Simulation summary

crystal, symmetry, functional, result
CH7In3O, P-1, r2SCAN+D3(BJ), formation energy from the elements 0.20 eV per atom
Ru5AgCo4, "P4/mmm, no. 123", hybrid DFT (HSE06), DOS within ~0.2 eV of EF 0.421 states/eV per atom; spin polarization near the Fermi level -8.88 %; maximum site-projected spin moment 2.192 Bohr magnetons